Simulation summary

Calculations on TaNi12Si3 (space group Im-3m) (temperature: 1600) with PET-MAD, by classical dynamics at 300 K yield a linear thermal expansion coefficient at 300 K from molecular dynamics with a universal interatomic potential of 13.5 ppm/K.
Calculations on Ca$_3$Ag$_2$Ga$_9$ (space group Immm) (temperature: 1200) with PET-MAD, by classical dynamics at 300 K yield a linear thermal expansion coefficient at 300 K from molecular dynamics with a universal interatomic potential of 24.7 ppm/K.
With PET-MAD, by classical dynamics at 300 K, we obtain for Pt$_3$InSn$_5$ (space group Imm2) (temperature: 1200) a linear thermal expansion coefficient at 300 K from molecular dynamics with a universal interatomic potential of 13.0 ppm/K.
With PET-MAD, by classical dynamics at 300 K, we obtain for PdPt3Sc4O14 (space group R-3m) (temperature: 1600) a linear thermal expansion coefficient at 300 K from molecular dynamics with a universal interatomic potential of 10.0 ppm/K.
With PET-MAD, by classical dynamics at 300 K, we obtain for VOsIrZn (space group F$\bar{4}$3m) (temperature: 1600) a linear thermal expansion coefficient at 300 K from molecular dynamics with a universal interatomic potential of 8.7 ppm/K.